- zinc-blende aluminum arsenide, substitutional silicon on the aluminum site neighboring a vacant arsenic site, ground-state configuration in each charge state: HSE06 hybrid DFT (remark: the pair may not be bound; it may have changed its form; not checked against measurements) charge transition level ε(+2/0) relative to the VBM at -2% biaxial strain in the (001) plane, most favorable defect orientation 0.578 eV, (+2/0) charge transition level above the VBM at -1% strain under uniaxial stress along [110], most favorable defect orientation 0.779 eV